We ran r2SCAN meta-GGA on Ba8Pd2In (space group C2/m, #12) and found that its number of 5p electrons per barium atom in filled states is 6.0, its band center ε_5p − EF of occupied Ba states is -14.48 eV, its number of 4d electrons per palladium atom in filled states is 9.7, its band center ε_4d − EF of occupied Pd states is -2.78 eV, its number of 5s electrons per indium atom in filled states is 1.7 and its band center ε_5s − EF of occupied In states is -4.83 eV.